DFT results

r2SCAN predicts that Zr2TiGe (Cmcm) has a density of 6.616 g/cm³, a mean distance to the nearest neighbour of 2.881 Å, a lattice constant a of 6.176 Å, a lattice constant b of 10.20 Å, a lattice constant c of 4.826 Å and a mean distance from the Zr site to its 12 nearest neighbours of 3.011 Å.

HSE06 predicts that GaCoF6 (R-3) has a largest spin moment on one atom of 3.345 μB.